{"compound": "SnPbSi2Te6", "space_group": "P312, No. 149", "method": "rVV10", "remark": "doubtful: the cell and its end members may not have kept one structure", "mixing energy relative to SnSiTe3 and PbSiTe3 in the P-31m structure [meV/atom]": -3.757}